DFT (PBE) gives CuCo6Ni5 (P3m1) a near-Fermi-level density of states (DOS, window half-width ≈ 0.4 eV) of 1.089 states/eV per atom, a spin polarization near EF of -61.46 % and a maximum spin magnetic moment on a single atom of 1.723 μ_B.
r2SCAN meta-GGA predicts that CrWVO6 (P-421m) has a near-Fermi-level density of states (DOS, window half-width ≈ 0.4 eV) of 0.190 states/eV per atom, a spin polarization near EF of 81.65 % and a maximum spin magnetic moment on a single atom of 2.835 μ_B.
DFT (PBEsol) gives InNbTe4 (Imma) (in the BiNbTe4 lattice) a near-Fermi-level density of states (DOS, window half-width ≈ 0.4 eV) of 0.606 states/eV per atom.
revPBE gives CoNi3Si8 (C2/m) (+1.5% biaxial strain in the (010) plane) a near-Fermi-level density of states (DOS, window half-width ≈ 0.4 eV) of 0.227 states/eV per atom.